Computed values

## orthorhombic SbTi5(010) (space group Cmmm), slab thickness = 6.5 Å
r2SCAN results
mean distance to the nearest neighbour: 2.838 Å
distance between the film's outermost nuclei: 4.083 Å
shortest distance between two atoms: 2.838 Å

## TiCu2 (space group P6/mmm), (10-10) surface, 7.3 Å film
r2SCAN results
mean distance to the nearest neighbour: 2.448 Å
distance between the film's outermost nuclei: 6.040 Å
shortest distance between two atoms: 2.409 Å